compound, symmetry, case, functional, result
tetragonal Ba₂OTe, P4/nmm, -, a fit to the RPA's screening (on r2SCAN's bands), inverse range of the screening 1.19 Å⁻¹
orthorhombic RuSi₂, Cmce, -, Boltzmann equation in r2SCAN, "share of the lattice thermal conductivity that is tunnelling between modes at 300 K by the Boltzmann equation in r2SCAN 2.38 %; ratio of the best direction's lattice thermal conductivity to the worst's at 300 K by the Boltzmann equation in r2SCAN 1.14; lattice thermal conductivity in its worst direction at 300 K by the Boltzmann equation in r2SCAN 18.79 W/(m K); mean width of the phonons, as a share of their frequency, in r2SCAN at 300 K 0.4 %; mean lattice thermal conductivity in r2SCAN at 300 K 19.93 W/(m K)"
tetragonal CaZn₂Ge₂, I4/mmm, (103) surface, DFT-r2SCAN, surface energy 0.5 J/m²
C15b YMgNi₄, -, -, DFT-r2SCAN, density 6.90 g/cm³; energy above competing phases -41 meV/atom; cohesive energy 4.41 eV/atom; states at Fermi level 0.60 per eV per atom
monoclinic Ba₂Ag₂ThSe₅, C2/m, -, r2SCAN+rVV10, formation energy -1.6 eV per atom
Ba2YPaO6, Fm-3m, -, DFT-r2SCAN, density 6.73 g/cm³; energy above competing phases 33 meV/atom; cohesive energy 6.75 eV/atom
orthorhombic CuZn₂TeO₆, Ibca, -, r2SCAN+U, shear modulus 64 GPa; Young's modulus 169 GPa
hexagonal RaAl₂O₄, P6₃22, (11-20) surface, DFT-r2SCAN, surface energy 1.6 J/m²
Sb2S3, R-3m, -, rev-vdW-DF2, net magnetic moment 0.0 μB per atom
Ag4HgGe2S7, Cc, -, r2SCAN+rVV10, bulk modulus 54 GPa
monoclinic NaP₂, C2/m, -, "derived from AMSET without the carriers' screening of phonons (r2SCAN's bands fitted to HSE06's, with spin-orbit coupling), and from the phonons' Boltzmann equation (r2SCAN)", peak figure of merit with holes at 600 K for the lattice scaled from 300 K 0.195
monoclinic Hf₅TiC₅, C2/m, -, DFT-r2SCAN, shear modulus 156 GPa; Young's modulus 377 GPa